## RbKAuAs (Ama2), Cd substituting for Au, 1 in 8
r²SCAN results
remark: doubtful
net spin moment of the cell: 0.250 μB
largest spin moment on one atom: 0.013 μB

## strontium metasilicate (#33), antimony substituting for silicon, 1 in every 8 substituted
TM results
net spin moment of the cell: 1 μB
largest spin moment on one atom: 0.243 μB

## Rb2TaSCl5 (#107), neutral chlorine vacancy defect (5-fold site), 36-atom supercell
GGA-PBEsol results
remark: doubtful: the moment doesn't fit the electron count, so bands are partly filled on this k-mesh
net spin moment of the cell: 0.509 μB
largest spin moment on one atom: 0.210 μB

## BeAs2 (P21/c), neutral As vacancy (site 3 of 4), 48-atom cell
r2SCAN+rVV10 results
net spin moment of the cell: 1 μB
largest spin moment on one atom: 0.250 μB

## Mg2Zn4S5Te (#143), indium substituting for magnesium (4-fold site), 1 in every 6 substituted
r2SCAN+rVV10 results
net spin moment of the cell: 1 μB
largest spin moment on one atom: 0.252 μB

## T′-La-438, silver substituting for nickel (site 1 of 2), 1 in every 6 substituted
HSE results
net spin moment of the cell: 3 μB
largest spin moment on one atom: 0.878 μB

## titanium trisulphide (#11), manganese substituting for sulfur (site 1 of 3), 1 in every 24 substituted
rVV10 results
remark: doubtful: the moment doesn't fit the electron count, so bands are partly filled on this k-mesh
net spin moment of the cell: 3.113 μB
largest spin moment on one atom: 3.244 μB

## calcium pyrotantalate (#227), silver substituting for calcium, 1 in every 8 substituted
vdW-DF2 results
net spin moment of the cell: 0.999 μB
largest spin moment on one atom: 0.431 μB

## KCr5S8 (#12), neutral potassium self-interstitial, 28-atom supercell
SCAN+rVV10 results
remark: not the ground state; doubtful: the moment doesn't fit the electron count, so bands are partly filled on this k-mesh
net spin moment of the cell: 29.39 μB
largest spin moment on one atom: 2.957 μB

## strontium borophosphate (#144), germanium substituting for phosphorus, 1 in every 9 substituted
r2SCAN+D3(BJ)-ATM results
remark: doubtful: the cell isn't fully relaxed
net spin moment of the cell: 1 μB
largest spin moment on one atom: 0.209 μB

## Rb2CaCdF6 (#225), neutral cadmium vacancy defect, 40-atom supercell
r²SCAN results
remark: doubtful
net spin moment of the cell: 2 μB

## KC2N2I (#12), neutral potassium vacancy defect, 24-atom supercell
r²SCAN results
net spin moment of the cell: 1 μB
largest spin moment on one atom: 0.123 μB